{"compound": "CuAl4", "system": "(001)-oriented film, about 12 Å thick ({311} on the underlying cubic axes), with Sn for the outermost Al", "method": "r2SCAN+D3(BJ)", "electron work function [eV]": 4.15}
{"compound": "In4Se3S", "space_group": "Pm-3m", "method": "DFT (LDA)", "heat of formation [eV/atom]": -0.48}